Computed values

| compound | symmetry | functional | result |
|---|---|---|---|
| C8H20F4O4Te | P21 | r2SCAN+rVV10 shifted to the HSE06 gap | photon energy hν at the 1 per micron onset of direct absorption 5.88 eV; calculated absorption onset energy minus bandgap 0.01 eV; photon energy hν at the 10 per micron onset of direct absorption 5.94 eV; 589 nm absorption coefficient due to k-conserving transitions 0.00 per μm; ideal solar conversion efficiency of a 0.5 micron thick PV cell without phonon-assisted absorption 0.0 % |
| Sc4Ca2As3O2 | I4/mmm | r²SCAN | mean atoms-in-molecules (AIM) charge on Ca 1.43 e; mean atoms-in-molecules (AIM) charge on Sc 1.56 e; mean atoms-in-molecules (AIM) charge on As -2.04 e; mean atoms-in-molecules (AIM) charge on O -1.50 e |
| Ag4CuPd4 | I4/mmm | r²SCAN | Drude plasma energy ħΩ_p 5.92 eV; root-mean-square Fermi velocity 8.45 ×10⁵ m/s; bulk resistivity × electron mean free path 12.2 ×10⁻¹⁶ Ω m²; minimum plasma energy ħω_p 5.83 eV; ωp,max 5.96 eV; best-axis ρλ 12.0 ×10⁻¹⁶ Ω m² |
| FeSiP6 | C2/m | r²SCAN | real part of the dielectric function at 633 nm 23; ε″(633 nm) 9.4 |
| SnLa6P2Te3 | C2/m | r2SCAN+rVV10 | σ_abs/V for a small spherical nanoparticle in water at λ = 400–700 nm 11 μm²/μm³; σ_abs/V for a small spherical nanoparticle in water at λ = 700–1350 nm 10 μm²/μm³ |
| Cd4RbP3 | R-3m | r2SCAN+rVV10 shifted to the HSE06 gap | calculated absorption onset energy minus bandgap 0.05 eV; photon energy hν at the 10 per micron onset of direct absorption 2.08 eV; 589 nm absorption coefficient due to k-conserving transitions 12 per μm; ideal solar conversion efficiency of a 0.5 micron thick PV cell without phonon-assisted absorption 16.3 % |
| Cu2NiY | Cmcm | r²SCAN | ΔHf -0.23 eV per atom |
| Ra5SiI5 | C2/m | r2SCAN+rVV10 | Fermi-level DOS including spin-orbit effects 0.38 per eV per atom |
| AgBa2P2 | C2/m | r2SCAN + SOC | SOC-induced valence-band spin splitting 0.00 meV; valence-band linear Rashba/Dresselhaus spin-splitting coefficient 0.00 eV Å; conduction-electron spin splitting 0.00 meV; spin-splitting parameter α of the conduction band 0.00 eV Å |
| Ac3TlO3 | C2/m | HSE06 | calculated band-gap energy 0.00 eV |
| La2Y2Pt3 | I213 | r²SCAN | D(EF) 0.79 per eV per atom |
| C6H9N2O5P | Cc | r2SCAN+rVV10 | effective mass of holes at 2° to the a-axis 4.9 m0; hole effective mass at 2° from the normal to the ab plane 20 m0 |
| GaSiTe3 | P-31m | r2SCAN+rVV10 | rate of change of the band gap with pressure -106 meV/GPa; calculated volumetric deformation potential of the energy gap 2.54 eV; calculated aV (lowest direct gap) 0.87 eV; bulk modulus under hydrostatic loading 23.9 GPa |
| In5CuPtBa | Imm2 | r²SCAN | imaginary part of the interband dielectric function at 0.5 eV 44; imaginary part of the interband dielectric function at 0.75 eV 45; imaginary part of the interband dielectric function at 1 eV 48; imaginary part of the interband dielectric function at 1.25 eV 45; imaginary part of the interband dielectric function at 1.5 eV 34; imaginary part of the interband dielectric function at 2 eV 24 |
| Sn6Ta6Ca | P6/mmm | r²SCAN | mean interband ε″ (800–2500 nm) 39 |
| Y5Sc5Si6 | Amm2 | r²SCAN | bulk modulus under hydrostatic loading 81.6 GPa |
| RbCs2SiF7 | Cmmm | r2SCAN shifted to the HSE06 gap | photon energy hν at the 1 per micron onset of direct absorption 8.10 eV; calculated absorption onset energy minus bandgap 0.35 eV; photon energy hν at the 10 per micron onset of direct absorption 9.71 eV; 589 nm absorption coefficient due to k-conserving transitions 0.00 per μm; ideal solar conversion efficiency of a 0.5 micron thick PV cell without phonon-assisted absorption 0.0 % |
| KAs2 | C2/m | r2SCAN+rVV10 | calculated band-gap energy 0.75 eV |
| MgCuH3 | Ama2 | r²SCAN | effective hole mass parallel to b 0.56 m0; mh* (∥ c) 1.1 m0; hole effective mass along a 1.3 m0 |
| GaPt2Ca8 | C2/m | r²SCAN | σ_abs/V for a small spherical nanoparticle in water at λ = 400–700 nm 39 μm²/μm³; σ_abs/V for a small spherical nanoparticle in water at λ = 700–1350 nm 6.2 μm²/μm³ |
| Al20Cr2Y | Fd-3m | r²SCAN | Vzz(Y) 0.00 ×10²¹ V/m²; Vzz(Cr) -1.80 ×10²¹ V/m²; electric field gradient asymmetry η at the chromium nucleus 0.00; absolute value of the nuclear quadrupole coupling constant of chromium 6.52 MHz; maximum chromium nuclear quadrupole resonance (NQR) frequency 3.26 MHz |
| Al6PdLa | P4/mmm | r²SCAN | D(EF) 0.24 per eV per atom |
| C18H10N2S2 | Pmn21 | r2SCAN+rVV10 | 2p-projected electron count per C site in the occupied bands 2.8; C 2p-band center vs. VBM (occupied states) -5.27 eV; 1s-projected electron count per H site in the occupied bands 0.7; H 1s-band center vs. VBM (occupied states) -6.14 eV; 2p-projected electron count per N site in the occupied bands 3.5; N 2p-band center vs. VBM (occupied states) -3.80 eV |
| C22H12N2O2S | P-1 | r2SCAN+rVV10 | mean atoms-in-molecules (AIM) charge on C 0.04 e; mean atoms-in-molecules (AIM) charge on H 0.08 e; mean atoms-in-molecules (AIM) charge on O -1.36 e; mean atoms-in-molecules (AIM) charge on N -1.36 e; mean atoms-in-molecules (AIM) charge on S 3.52 e |